## Ga2SeTe2 in Imm2, No. 44, +1.5% uniaxial strain along [100]
DFT-r2SCAN results
mean electron effective mass: 0.16 electron masses

## MgVO3 in Cmcm, No. 63, -3% biaxial strain in the (010) plane
LDA+U results
mean electron effective mass: 2.18 electron masses